Within PBEsol, tetragonal silicon disulfide is found to have a B0 of 27 GPa.

A sheet of AlB2N3 [P63/mcm] (5 layers) was studied in r²SCAN+rVV10, where its mean NN distance equals 1.513 Å, its vertical height h between the lowest and highest atoms equals 14.10 Å and its mean interlayer d-spacing equals 3.516 Å.

Within r²SCAN+rVV10, a v(O)[0] center (site 1 of 5) in Y3VO7 [C2221, No. 20] (supercell size: 44 atoms, reference: pure elements) is found to have a formation enthalpy of 5.6 eV.

Within rev-vdW-DF2, BaPdGa [P63/mmc, No. 194] is found to have an E_form of -0.6 eV per atom.

In experiments on bulk Nb2O5 (orthorhombic, Pbam), the band gap is 3.5 eV. the R-niobium pentoxide(010) surface [C2/m, No. 12] (film thickness 9.6 Å) was studied in HSE03, where its theoretical bandgap energy equals 3.4 eV.

Within PBEsol, a Se(As) center in MgHgSi2As4 [I-4, No. 82] (on 1 of 20 sublattice sites) is found to have a ΔE_sub of 0.3 eV.

Within HSE06, a P(Te) center in Cd3HgSe2Te2 [Amm2, No. 38] (on 1 of 8 sublattice sites) is found to have a theoretical maximum bandgap in the neighbourhood of the Fermi energy of 0.818 eV and a theoretical HOMO-LUMO gap of 0.000 eV.

Within HSE06, Nb4Ru5Ir [P-1, No. 2] is found to have a N(E) within ~0.2 eV of EF of 0.454 states/eV per atom.

Within r2SCAN, vanadium at the manganese position in MnCoNi2 [P4/mmm, No. 123] (on 1 of 8 sublattice sites) (remark: doubtful) is found to have a N(E) within ~0.4 eV of EF of 0.646 states/eV per atom, a spin polarisation in the vicinity of the Fermi level of -37.52 %, a net μ_spin per cell of 46.86 μB and a largest local spin magnetic moment μ_spin of 3.596 μB.

Within HSE06+D3(BJ), TiPt3S3Se5 [Cm] is found to have a theoretical maximum bandgap in the neighbourhood of the Fermi energy of 0.582 eV and a theoretical HOMO-LUMO gap of 0.582 eV.

the Ni6GeTe2(100) surface [I4mm, No. 107] (film thickness 5.5 Å) was studied in HSEsol (remark: doubtful: it includes the strain energy of another functional's geometry), where its surface formation energy equals 1.4 J/m2.

Within PBEsol, a C(i)[0] center in Ti3Cu [Pm-3n, No. 223] (32 atoms per supercell) is found to have a N(E) within ~0.4 eV of EF of 1.103 states/eV per atom.

the iridium monoboride(100) surface [Cmcm, No. 63] (film thickness 10.1 Å) was studied in LDA (remark: doubtful: it includes the strain energy of another functional's geometry), where its surface formation energy equals 2.8 J/m2.

Fe5Ag3PtNi [Pmm2, No. 25] was studied in EAM (force field), where its B0 equals 133 GPa.

the Mg2Ag2In(100) surface [P4/mbm, No. 127] (film thickness 11.3 Å) was studied in r2SCAN (remark: doubtful), where its N(E) within ~0.2 eV of EF equals 0.304 states/eV per atom.

the MgTi2C(10-10) surface [P63/mmc, No. 194] (film thickness 13.3 Å) was studied in r2SCAN, where its surface formation energy equals 2.2 J/m2.

Within HSE06, ScCr2Ga4 [I4/mmm] is found to have a net spin moment of 0.8 Bohr magnetons per atom.

Within r2SCAN, a Se(P) center (site 3 of 4) in In5AlP4As2 [Pm, No. 6] (on 1 of 16 sublattice sites) is found to have a cell length a of 5.933 Å, a cell parameter along the b axis of 4.185 Å, a unit-cell parameter c of 12.53 Å, a mean dopant-site bond length (CN = 4) of 2.724 Å and a change in cell volume per atom of 1.126 %.

Within OFR2, the NbRh(001) surface [P2/m, No. 10] (film thickness 11.3 Å) is found to have a N(E) within ~0.2 eV of EF of 0.800 states/eV per atom.

In the lab, undoped Ag2CO3 (monoclinic, P21/m) shows a band gap of 2.5 eV. Within HSE06, a Be(C) center in silver carbonate [P21/m, No. 11] (on 1 of 6 sublattice sites) is found to have a theoretical maximum bandgap in the neighbourhood of the Fermi energy of 1.354 eV and a theoretical HOMO-LUMO gap of 0.337 eV.

Within r2SCAN, the AgCu4(110) surface [P4/mmm, No. 123] (film thickness 7.6 Å) is found to have a surface formation energy of 1.5 J/m2.

Within rVV10, a two-dimensional crystal of CdHgTe2 [P21/c, No. 14] (layer count 3) is found to have a me* of 0.14 m₀.

Within r²SCAN+D4, the SrMgCu2Zn2(11-20) surface [P-3m1, No. 164] (film thickness 8.6 Å) (remark: doubtful) is found to have a N(E) within ~0.2 eV of EF of 0.592 states/eV per atom.

Within LDA, a neutral Ti-on-Zn antisite in TiNbZn4 [F-43m] (24-atom cell, from the pure elements) (remark: doubtful: it includes the strain energy of another functional's geometry) is found to have a formation enthalpy of 0.3 eV.

Within HSE06, CaMnGe2O7 [C2, No. 5] is found to have a theoretical maximum bandgap in the neighbourhood of the Fermi energy of 2.817 eV, a theoretical HOMO-LUMO gap of 2.817 eV and a largest local spin magnetic moment μ_spin of 2.733 μB.

the Sr2OPo(001) surface [P4/nmm, No. 129] (film thickness 9.5 Å) was studied in PBEsol, where its theoretical bandgap energy equals 2.0 eV.

A V(Ca)[0] center in nordenskiöldine (CaB2SnO6) (supercell size: 40 atoms, reference: pure elements) was studied in MACE-MPA-0+D3(BJ) (machine-learned potential), where its formation enthalpy equals 9.9 eV.

Within HSE06, a neutral Pd vacancy (4-fold site) in Y2Pd3AgAl4 [P-4m2] (30-atom cell) is found to have a N(E) within ~0.4 eV of EF of 0.500 states/eV per atom.

Li2UBr6 [P-31c, No. 163] was studied in HSE06+D3(BJ) (remark: not the ground state), where its largest local spin magnetic moment μ_spin equals 2.021 μB.

Within HSE06, the ZrTaN3(100) surface [Pnma, No. 62] (film thickness 11.4 Å) is found to have an EA of 4.9 eV.

A V(N)[0] center in Hf2Ti2C3N [R-3m, No. 166] (supercell size: 32 atoms, reference: pure elements) was studied in rev-vdW-DF2 (remark: doubtful: it includes the strain energy of another functional's geometry), where its formation enthalpy equals 3.1 eV.

Ni2Se3 [R-3c, No. 167] was studied in AM05 (remark: doubtful: it includes the strain energy of another functional's geometry), where its E_form equals -0.2 eV per atom.